Computed values

Task: estimate the r²SCAN on HSE06 geometries result for Au on Si's site in 3C-SiC [F-43m] (3C polytype, charge -1, spin 1, about C3v symmetry, nucleus: Si with 4 C at 1.83 to 1.89 Å, 3.16 Å from the atom with the most spin, mean of 3 alike) (remark: the ground state is unsure; the isotropic part lacks core polarization).
Answer: Si-29 contact hyperfine constant 8.25 MHz and anisotropic HF interaction constant b for ²⁹Si (defined by A∥ = a + 2b) 0.21 MHz